First-principles data

OH-terminated amorphous InGaZnO₄ (6.9 OH nm⁻²), surface Zn atom (bonded to 3 O, and to I of the adsorbate; 0.8 Å below the adsorbate-free surface's top heavy atom) beside reacted SiH2I2 (split into SiH2 (on O), I (on Zn) and I (on In)), surface coverage 0.86 nm⁻² by HSE06 ΔSCF on r²SCAN+rVV10 geometries (remark: its lab check passed, but had no case like this; one small patch, and a learned potential made the glass; the surface is metastable, as it has a lower form; other products may be lower) -> Zn 2p3/2 binding energy shift relative to the substrate peak 0.51 eV
fluorinated wurtzite ZnO(10-10), with 11.9 F per nm², surface Zn atom (bonded to 3 O and F, and to O of the adsorbate; 2.5 Å below the adsorbate-free surface's top heavy atom) beside reacted HCOOH (split into CHO2 (on Zn) and H (on O)), surface coverage 0.75 nm⁻² by r²SCAN ΔSCF on r²SCAN+rVV10 geometries (remark: its lab check passed, but had no case like this; the surface is metastable, as it has a lower form; other products may be lower) -> Zn 2p3/2 binding energy shift relative to the substrate peak 0.50 eV, initial-state contribution to the Zn 2p3/2 core-level shift relative to the substrate peak 0.03 eV, relaxation contribution to the Zn 2p3/2 chemical shift with respect to the substrate peak 0.47 eV